Calculated properties

formula; case; method; remark; transition level above valence band of 4H-SiC (0/-1) [eV]
interstitial H near the nitrided SiO2/4H-SiC(11-20) interface; on the a-SiO2 side, 4.9 Å from interface 2, bonds: 1 O at charge +1, 1 Si at charge -1; r2SCAN; "one site in one model; a metastable level in HSE06; its depth differs with its charge; the same calculation in HSE06 missed its lab check"; 1.21